Calculated properties

Nb3Ru3Pd2 (Pmmm, #47) by r2SCAN -> wavelength of the reflectance dip 440 nm, reflectance at the dip 58 %
Ca5YZn6 (Cmmm, #65) by r2SCAN -> wavelength of the reflectance dip 580 nm, reflectance at the dip 46 %
SrRuPdGe2 (I-4m2, #119) by r2SCAN -> wavelength of the reflectance dip 550 nm, reflectance at the dip 43 %
Ca2AgZn4Ge3 (P-4m2, #115) by r2SCAN -> wavelength of the reflectance dip 570 nm, reflectance at the dip 45 %
Ti4AlPN2 (P-6m2, #187) by r2SCAN -> wavelength of the reflectance dip 670 nm, reflectance at the dip 51 %
CsCl-type LaZn (Pm-3m, #221) by r2SCAN -> wavelength of the reflectance dip 630 nm, reflectance at the dip 58 %
Ba3Rh4Ge4 (I-43m) by r2SCAN -> wavelength of the reflectance dip 580 nm, reflectance at the dip 42 %
TiRuRhIr (Pmmm) by r2SCAN -> wavelength of the reflectance dip 720 nm, reflectance at the dip 60 %
TaNbRhCu (Pmmm, #47) by r2SCAN -> wavelength of the reflectance dip 420 nm, reflectance at the dip 48 %
ZrPdZn2 (P2_1/m, #11) by r2SCAN -> wavelength of the reflectance dip 650 nm, reflectance at the dip 53 %
YAu2Zn (Fm-3m, #225) by r2SCAN -> wavelength of the reflectance dip 390 nm, reflectance at the dip 34 %
Ce3YN4 (Cmmm) by r2SCAN -> wavelength of the reflectance dip 440 nm, reflectance at the dip 24 %
Sc2Zn16Ge (R3m, #160) by r2SCAN -> wavelength of the reflectance dip 550 nm, reflectance at the dip 59 %
Mg3AgAu (Pm-3m) by r2SCAN -> wavelength of the reflectance dip 400 nm, reflectance at the dip 59 %
Ir2MoIn (P4/mmm, #123) by r2SCAN -> wavelength of the reflectance dip 410 nm, reflectance at the dip 49 %
PtZn3 (Pmmn) by r2SCAN -> wavelength of the reflectance dip 440 nm, reflectance at the dip 42 %
La2Pd4Sn3Ge (P-4m2, #115) by r2SCAN -> wavelength of the reflectance dip 440 nm, reflectance at the dip 31 %
Zn3Al5 (P4/mmm, #123) by r2SCAN -> wavelength of the reflectance dip 670 nm, reflectance at the dip 80 %
Mg2AgZn6 (C2/m, #12) by r2SCAN -> wavelength of the reflectance dip 580 nm, reflectance at the dip 70 %
LaMgRu (Cmce) by r2SCAN -> wavelength of the reflectance dip 720 nm, reflectance at the dip 44 %
NbCoRuGa (F-43m, #216) by r2SCAN -> wavelength of the reflectance dip 630 nm, reflectance at the dip 47 %
Hf3Ru3SiP2 (P-62m, #189) by r2SCAN -> wavelength of the reflectance dip 740 nm, reflectance at the dip 47 %
La2RuGa6 (Fm-3m, #225) by r2SCAN -> wavelength of the reflectance dip 530 nm, reflectance at the dip 47 %
NbV2Si (Cmcm, #63) by r2SCAN -> wavelength of the reflectance dip 460 nm, reflectance at the dip 51 %